Compound; Case; Method; Remark; Result
amorphous SiOCN network in which 11% of the atoms are hydrogen (simulation cell Si40O40N18C10H14); reaction Si-O + HF → Si-F + H-O of one molecule with one Si-O bond, at one 1.65 Å bond picked for a low transition state, with the attacked Si bonded to 1 O, 2 N and 1 C, and the leaving O to 2 Si at an angle of 121° to the bond; rev-vdW-DF2 on r2SCAN+rVV10 geometries; "not checked against measurements; the glass is a bond-switching model"; energy of the pre-reaction complex relative to the gas-phase molecule and the bare glass -0.58 eV
chlorine substituting for oxygen in amorphous indium gallium zinc oxide (In:Ga:Zn = 2:2:1); averaged over sites, Fermi level at E_C, chemical potentials from ½Cl2 and ½O2; r2SCAN; "a learned potential made the glass; not checked against measurements; some of its traps are shallow in r2SCAN, and may ionise in a larger cell"; formation energy at charge -1 3.35 eV